Simulation summary

rev-vdW-DF2 predicts that the transition state for inward diffusion of N at NiSi(010) with mixed Ni/Si termination (axes b < a < c, the most weakly bound atom of an adsorbed layer of 10.4 N atoms/nm² (6 per cell), with the others left on the surface, between its most stable site up to 2.15 Å deep and that 2.15 to 4.3 Å deep) (remark: a whole plane shifted sideways, so it may depend on the slab's size) has a N vibrational frequency (lower of two transverse modes, frozen lattice) of 509 cm^-1 and a higher of the two N vibrational frequencies perpendicular to the path (host atoms fixed) of 592 cm^-1.
r2SCAN+rVV10 on rev-vdW-DF2 geometries gives an ordered monolayer of the alcohol C8H18O (R-OH → RO* + ½ H2, R = octyl) on clean Ir(111) single-crystal surface (molecules packed at 5.24 per nm², 1 to a cell) (remark: not checked against measurements) a bare-substrate work function of 5.64 eV.
rev-vdW-DF2 gives an ordered monolayer of the carboxylic acid C7HF5O2 (R-COOH → RCOO* + ½ H2, R = pentafluorophenyl) on pristine RuAl(110) (molecules packed at 3.99 per nm², 2 to a cell) (remark: this kind of calculation missed its lab check; r2SCAN+rVV10's magnetism here may be an artefact) a SAM thickness (uncoated surface's top atom to molecules' top atom, H atoms excluded) of 8.1 angstrom.
DD-r2SCAN predicts that Ti on Zr's site in monoclinic ZrO2 (space group P21/c) (net spin 2 μB at charge +2 and 1 μB at charge +1) (remark: the same atoms are lower as another defect) has a configuration-coordinate difference ΔQ between the q = +2 and q = +1 equilibrium geometries of 2.66 amu^½ Å and a maximum ionic displacement between the +2 and +1 charge states of 0.16 angstrom.